Computed values

compound; symmetry; system; method; frequency below which heat is carried in 100 nm grains (50%) [cm-1]; frequency below which heat is carried in 100 nm grains (90%) [cm-1]
Sr2Cu2O5; Pbam; at 300 K; r²SCAN; 82; 212
AuInCr4S8; F-43m; at 300 K; r²SCAN; 134; 209
GaAlS3; Cmc2_1; at 300 K; r²SCAN+rVV10; 90; 181
NaCu2O2; Pnma; at 300 K; r²SCAN; 94; 221
ZnTe; P6_422; at 300 K; r²SCAN+rVV10; 53; 103
monoclinic KErW2O8; -; at 300 K; r²SCAN; 64; 352
CoMnO4; Pmc21; at 600 K; r²SCAN+U+rVV10; 182; 337
AuS; C2/m; at 300 K; r²SCAN+rVV10; 64; 130